Simulation summary

At the RPBE//rev-vdW-DF2 level, the reaction Co(iPr-amd)2* → Co(iPr-amd)* + iPr-amd* on Co/Si-terminated CoSi(100) precovered with 5.1 Cl per nm² (1.56 nm² cell, iPr-amd: N,N'-diisopropylacetamidinate) (remark: the surface itself rearranges; the layer rearranges into a higher form than its reference, and a lower one may exist; a lower path may have been missed; no saddle was found on the path; may be bound too weakly, as this method favours another spin) shows a maximum energy along the proposed reaction path, relative to the gas-phase reactant of 5.25 eV.
At the rev-vdW-DF2 level, the reaction AlH3(N(CH3)3)* → AlH2(N(CH3)3)* + H* on Al-terminated γ-TiAl(110) precovered with 6.6 I per nm² (1.37 nm² cell) (remark: this method missed its lab check on clean surfaces' barriers; the surface itself rearranges; the layer rearranges into a higher form than its reference, and a lower one may exist; may include a further rebuilding of the surface; any barrier to entering the layer is left out; no saddle was found on the path) shows a maximum energy along the proposed reaction path, relative to the gas-phase reactant of -0.96 eV.
At the optB88-vdW//rev-vdW-DF2 level, the reaction Sc(Me-amd)Cp2* → Sc(cyclo[CCHCHCHCH])(Me-amd)(Cp)* + H* on Al/Sc-terminated Al3Sc(111) precovered with 10.3 Sc per nm² (2.03 nm² cell, Me-amd: N,N'-dimethylacetamidinate) (remark: the same calculation in rev-vdW-DF2 missed its lab check on clean surfaces' barriers; the barrier may be far too high, as the path may not begin at the reactant's lowest pose; the surface itself rearranges; the program warned about an electronic state; the barrier may be far too high, as the top wasn't joined to the reactant; no saddle, as the path falls straight to the products) shows a maximum energy along the proposed reaction path, relative to the gas-phase reactant of -3.85 eV.
At the r²SCAN+rVV10//rev-vdW-DF2 level, the elementary step SiH3N(CH3)2* → N(CH3)2* + SiH3* on the Si-terminated C54-TiSi2(111) slab bearing 8.8 CH3 species per nm² (1.36 nm² cell) (remark: the same calculation in rev-vdW-DF2 missed its lab check on clean surfaces' barriers; the barrier may be far too high, as the path may not begin at the reactant's lowest pose; the surface itself rearranges; the layer rearranges into a higher form than its reference, and a lower one may exist; may include a further rebuilding of the surface; the barrier may be far too high, as the top wasn't joined to the reactant; no saddle, as the path falls straight to the products) shows a maximum energy along the proposed reaction path, relative to the gas-phase reactant of 1.78 eV.
According to rev-vdW-DF2, SiI3N(CH3)2* → SiI2N(CH3)2* + I* on the Sc/Si-terminated ScSi(010) surface (lattice constants c < a < b) (remark: this method missed its lab check; it probably has a faster way to split; no saddle, as the path falls straight to the products; a reactant or product has no intact minimum) has a maximum energy along the proposed reaction path, relative to the gas-phase reactant of -1.32 eV.
According to RPBE//rev-vdW-DF2, the BH3* → BH2* + H* step on iridium(111) carrying 2.5 preadsorbed N,N'-dimethylacetamidinate (Me-amd) ligands per nm² (1.61 nm² cell, Me-amd: N,N'-dimethylacetamidinate) (remark: any barrier to entering the layer is left out; no saddle was found on the path; further bonds break past the saddle; the top lies below the separated reactants or products) has a maximum energy along the proposed reaction path, relative to the gas-phase reactant of -2.02 eV.
According to r²SCAN+rVV10//rev-vdW-DF2, the reaction MoO2Cl2* → MoOCl2* + O* on Mo(321) precovered with 12.6 NH per nm² (1.11 nm² cell) (remark: the same calculation in rev-vdW-DF2 missed its lab check on clean surfaces' barriers; the barrier may be far too high, as the path may not begin at the reactant's lowest pose; the layer rearranges into a higher form than its reference, and a lower one may exist; the barrier may be far too high, as the top wasn't joined to the reactant; no saddle, as the path falls straight to the products) has a maximum energy along the proposed reaction path, relative to the gas-phase reactant of -3.30 eV.
According to rev-vdW-DF2, the splitting of surface-bound MoI4 into surface-bound MoI3 and one iodine adatom on the (001) face of beta-Mo2N terminated by molybdenum and nitrogen (remark: this method missed its lab check; the program warned about an electronic state; it probably has a faster way to split; no saddle, as the path falls straight to the products; a reactant or product has no intact minimum; further bonds break past the saddle) has a maximum energy along the proposed reaction path, relative to the gas-phase reactant of -6.41 eV.